[CCSD(T)//ωB97X-D3(BJ)] gas-phase formation of Zr(NH2NH)F3 and HF from ZrF4 and N2H4 by protonolysis (remark: the same calculation in ωB97M-V missed its lab check on transition metals' reaction enthalpies): heat of reaction ΔH at 298 K = 51.0 kJ mol⁻¹
[ωB97M-V//ωB97X-D3(BJ)] gas-phase ligand exchange between Ir(acac)(CO)2 and SiCl4 forming IrCl(CO)2 and SiCl3OC(CH3)(CHC(CH3)(O)), acac: acetylacetonate (remark: not checked against measurements): heat of reaction ΔH at 298 K = 105.5 kJ mol⁻¹, ΔGr at 1 bar and 100 °C = 91.1 kJ mol⁻¹, ΔGr at 1 bar and 200 °C = 87.6 kJ mol⁻¹, ΔGr at 1 bar and 300 °C = 84.2 kJ mol⁻¹, ΔGr at 1 bar and 400 °C = 80.8 kJ mol⁻¹